## interstitial hydrogen close to the interface of a-Al2O3 on 1L MoS2, at a depth of 0.3 Å inside the single-layer MoS2 measured from interface 2, with 1 O bond(s) in the +1 charge state and 1 S bond(s) in the -1 charge state
r2SCAN+rVV10 results
remark: one site in one model; shallow levels aren't counted; includes a wider rearrangement of the stack; its depth differs with its charge
stable charge state q for all Fermi levels in the gap of the MoS2 monolayer: 1 e

## O vacancy near the interface of amorphous SiO2 on one-layer MoS2, 7.5 Å from interface 1 in a-SiO2, coordinated by 2 Si
r2SCAN+rVV10 results
remark: one site in one model; shallow levels aren't counted
stable charge state q for all Fermi levels in the gap of the MoS2 monolayer: 0.00 e